First-principles data

Q: What does PBEsol give for an isolated sheet of ScSbTe3?
A: The average in-plane Young's modulus of the sheet is 57.54 N/m.

Q: What does PBEsol give for a sheet of WSSe?
A: The average in-plane Young's modulus of the sheet is 123.3 N/m.

Q: What does LDA give for an isolated sheet of ZrSSe?
A: The average in-plane Young's modulus of the sheet is 72.94 N/m.

Task: estimate the PBEsol result for an isolated sheet of Bi2Te3 (bismuth(III) telluride).
Answer: average in-plane Young's modulus of the sheet 52.03 N/m